Σ5 (310)[001] symmetric tilt coincidence-site-lattice boundary in CsCl-type IrAl with Mg occupying the Ir site, substituted for the most compressed Ir atom, one solute atom per 0.85 nm² of grain boundary by r2SCAN (remark: not checked against measurements) -> segregation energy relative to a substitutional site in bulk IrAl (negative = favorable segregation) -0.02 eV